First-principles data

Calculations on an In atom (bonded to 6 O; 3.84 Å from the defect) at an O vacancy holding one H (charge -1; as H on metal; the missing O was bonded to 3 In and 1 Ga; nearest metals In at 1.9 Å, Ga at 2.1 Å, In at 2.1 Å, In at 2.6 Å and In at 3.3 Å) in amorphous In-Ga oxide (In:Ga = 2:1) with LAK on r2SCAN geometries (remark: such values missed their lab check, which had only other elements; a learned potential made the glass; the structure isn't a minimum in HSE06; it may ionize in a larger cell; metals trap two of the electrons, and in HSE06 such forms are almost never as stable as charge +1) yield an indium-115 quadrupolar coupling C_Q of 244 MHz.
Calculations on an In atom (bonded to 6 O at 2.10 to 2.44 Å) in amorphous In-Zn-O with In:Zn = 5:1 (pristine structure from quench run 4) with LAK on r2SCAN geometries (remark: such values missed their lab check, which had only other elements; a learned potential made the glass) yield an indium-115 quadrupolar coupling C_Q of 187 MHz.
Calculations on an In atom (bonded to 6 O; 3.58 Å from the defect) at an O vacancy (charge +2; the missing O was bonded to 1 In, 2 Ga and 1 Zn; nearest metals Zn at 2.4 Å, Ga at 2.5 Å, In at 2.8 Å, Ga at 2.9 Å and Ga at 3.5 Å) in amorphous In-Ga-Zn oxide (In:Ga:Zn = 3:2:1) with r²SCAN (remark: such values missed their lab check, which had only other elements; a learned potential made the glass) yield an indium-115 quadrupolar coupling C_Q of 202 MHz and a quadrupolar asymmetry parameter ηQ of 0.71.